Calculated properties

r2SCAN+rVV10 predicts that FePt2Ni (C2/m) has a volume of 13.4 Å³ per atom. PBEsol gives Co2Pt3 (I4/mmm) a density of states within about 0.2 eV of the Fermi level of 0.968 states/eV per atom, a spin polarisation near the Fermi level of -55.73 %, a shear modulus (Hill average) of 121.7 GPa, a Young's modulus (Hill average) of 315.7 GPa, an elastic constant C11 of 488.2 GPa and an elastic constant C12 of 115.9 GPa.